Simulation summary

With PBE+D3(BJ), we obtain for Sc substituting for Sn in SnMoS2Se2 (space group P3m1) (1 in 4) a density of states N(E) averaged over approximately E<sub>F</sub> ± 0.4 eV of 0.205 states/eV per atom.